Calculated properties

tetragonal (P4mm) PbTiO3(001) sandwiched between SrO-terminated SrIrO3(001) electrodes under short-circuit conditions (17 cation planes thick, ending in TiO2, cubic perovskite SrIrO3 strained to fit the film, abrupt single-domain model, at the interface that the polarization points away from) was studied in r²SCAN+rVV10 (remark: not checked against measurements), where its areal density of contacts from the film's Ti to the electrode's O equals 6.6 per nm², its shortest length of contacts from the film's Ti to the electrode's O equals 2.16 Å, its mean length of contacts from the film's Ti to the electrode's O equals 2.16 Å, its areal density of contacts from the film's O to the electrode's Sr equals 26.6 per nm², its shortest length of contacts from the film's O to the electrode's Sr equals 2.60 Å and its mean length of contacts from the film's O to the electrode's Sr equals 2.60 Å. a shorted capacitor of tetragonal (P4mm) PbTiO3 (001) between SrO-ended SrRuO3(001) electrodes (9 cation planes thick, ending in TiO2, cubic perovskite SrRuO3 strained to fit the film, abrupt single-domain model, polarity named as it started, at the interface that the polarization points toward) was studied in r²SCAN+rVV10 (remark: not checked against measurements; the film lost most of its polarization as it relaxed), where its areal density of contacts from the film's Ti to the electrode's O equals 6.6 per nm², its shortest length of contacts from the film's Ti to the electrode's O equals 1.93 Å, its mean length of contacts from the film's Ti to the electrode's O equals 1.93 Å, its areal density of contacts from the film's O to the electrode's Sr equals 26.6 per nm², its shortest length of contacts from the film's O to the electrode's Sr equals 2.73 Å and its mean length of contacts from the film's O to the electrode's Sr equals 2.73 Å. tetragonal (P4mm) BaTiO3(001) sandwiched between SrO-terminated SrRuO3(001) electrodes under short-circuit conditions (17 cation planes thick, ending in TiO2, at -0.6% biaxial strain, cubic perovskite SrRuO3 strained to fit the film, abrupt single-domain model, at the interface that the polarization points toward) was studied in r²SCAN+rVV10 (remark: not checked against measurements), where its areal density of contacts from the film's Ti to the electrode's O equals 6.4 per nm², its shortest length of contacts from the film's Ti to the electrode's O equals 1.84 Å, its mean length of contacts from the film's Ti to the electrode's O equals 1.84 Å, its areal density of contacts from the film's O to the electrode's Sr equals 25.7 per nm², its shortest length of contacts from the film's O to the electrode's Sr equals 2.81 Å and its mean length of contacts from the film's O to the electrode's Sr equals 2.81 Å. Within r²SCAN+rVV10, tetragonal (P4mm) BaTiO3(001) sandwiched between SrO-terminated SrIrO3(001) electrodes under short-circuit conditions (17 cation planes thick, ending in TiO2, cubic perovskite SrIrO3 strained to fit the film, abrupt single-domain model, at the interface that the polarization points away from) (remark: not checked against measurements) is found to have an areal density of contacts from the film's Ti to the electrode's O of 6.4 per nm², a shortest length of contacts from the film's Ti to the electrode's O of 1.99 Å, a mean length of contacts from the film's Ti to the electrode's O of 1.99 Å, an areal density of contacts from the film's O to the electrode's Sr of 25.4 per nm², a shortest length of contacts from the film's O to the electrode's Sr of 2.68 Å and a mean length of contacts from the film's O to the electrode's Sr of 2.68 Å.